1. WReSeS₃, two-dimensional crystal: TASK (remark: doubtful) work function Φ 4.03 eV
2. Mo₂NiAl₉ in P1, No. 1, neutral N in an interstitial position, 36-atom supercell: r2SCAN meta-GGA D(E) averaged from about 0.4 eV below to about 0.4 eV above EF 0.364 states/eV per atom
3. LuAuAl in P31m, No. 157, neutral Al self-interstitial, 27-atom supercell: r2SCAN+SOC D(E) averaged from about 0.4 eV below to about 0.4 eV above EF 0.305 states/eV per atom
4. Ca₄PdN₂ in Cmcm, No. 63: DFT (PBEsol) calculated largest gap near EF 0.568 eV, calculated energy gap between occupied and unoccupied states 0.568 eV
5. CeAl in Cmcm, (110) surface, 8.6 Å film: PBEsol+SOC work function Φ 3.02 eV
6. Y₂Pt₂Pd₄B in I4/mmm, No. 139, neutral B vacancy, 36-atom supercell: HSE06 hybrid DFT D(E) averaged from about 0.4 eV below to about 0.4 eV above EF 0.188 states/eV per atom
7. TiTaWAl in F4̄3m, No. 216: DFT (PBEsol) average volume per atom 16.1 Å3/atom
8. PdSnSe₃ in P2₁/m, No. 11, two-dimensional crystal, number of layers: 1: optB88-vdW formation energy from the elements -0.24 eV/atom
9. ordered CdS₀.₆Te₀.₄ in Cm, No. 8: r2SCAN meta-GGA cell length a 7.524 angstrom, b 4.344 angstrom, unit cell dimension c 17.96 angstrom
10. ordered Hf₀.₅Zr₀.₅S₂ in C2/c, No. 15, two-dimensional crystal, number of layers: 1: r2SCAN+D3(BJ) ionization potential 6.75 eV
11. HfTi4N in P-1, neutral Ti vacancy (13-fold site), 36-atom cell: r2SCAN meta-GGA D(E) averaged from about 0.4 eV below to about 0.4 eV above EF 0.887 states/eV per atom
12. Sc₂RuNi(110) surface in Fm3̄m, No. 225, slab thickness = 4.4 Å: r2SCAN+rVV10 work function Φ 3.75 eV
13. RhPt2Zn in I4/mmm: DFT (PBEsol) longitudinal wave velocity of the polycrystalline aggregate 4.595 km s⁻¹, polycrystalline shear wave velocity 2.176 km s⁻¹, θD from the mean sound velocity 300.9 K
14. Mn₉Fe₃Co₂Ge₂ in Pm, No. 6: MACE-MPA-0 (machine-learned potential) G_VRH 61.92 GPa, Hill-averaged Young's modulus 158.5 GPa, highest phonon frequency at q = 0 for the cell used in the calculation 266.6 cm⁻¹, mixing energy relative to Fe₆CoGe and Mn₆CoGe in the R3̄m structure 22.98 meV/atom, Poisson's ratio (Voigt–Reuss–Hill average) 0.280, longitudinal wave velocity of the polycrystalline aggregate 4.987 km s⁻¹
15. W₂GaSi₃ in P4mm, No. 99, neutral Si vacancy (next to 4 Ga, 1 Si and 5 W), 24-atom supercell: vdW-DF3-opt1 D(E) averaged from about 0.4 eV below to about 0.4 eV above EF 0.492 states/eV per atom
16. RuNi₂Cu₂Al₅(110) surface in P4/mmm, No. 123, slab thickness = 4.2 Å: r2SCAN meta-GGA surface energy σ 1.70 J/m²
17. AuAl(100) surface in Pnma, No. 62, slab thickness = 15.5 Å: r2SCAN meta-GGA surface energy σ 1.19 J/m²
18. WSnS₃Te in Imm2, No. 44: WC D(E) averaged from about 0.4 eV below to about 0.4 eV above EF 0.359 states/eV per atom
19. VAu₃(110) surface in P4/nmm, No. 129, slab thickness = 11.0 Å: DFT (PBEsol) D(E) averaged from about 0.2 eV below to about 0.2 eV above EF 0.735 states/eV per atom
20. Fe₂Co₃, (0001) slab, ~8 Å thick ({111} of the parent cubic lattice), outermost Co replaced by Ni: DFT-LDA calculated E_gap 0.00 eV
21. Al₂BPAs₂ in P3m1, No. 156: r2SCAN meta-GGA formation energy from the elements -0.23 eV/atom
22. PdSe₂O₅ in C2/c, No. 15, Ag atom occupying a Pd lattice site, substituted fraction x = 1/4: rVV10 total spin moment per cell 1 μB, largest single-site spin moment (m_max) 0.404 μB
23. Al₅NAs₃Sb in Cm, No. 8, Si atom occupying an As lattice site (site 1 of 3), substituted fraction x = 1/18: DFT (PBEsol) substitution energy 1.48 eV
24. Ga₄AlN₂P₃ in R3m, No. 160, Pb atom occupying a Ga lattice site (site 3 of 4), substituted fraction x = 1/12: DFT (PBEsol) (remark: doubtful: it relaxed to a cell whose proportions differ from the given one's by over 8%) substitution energy 0.98 eV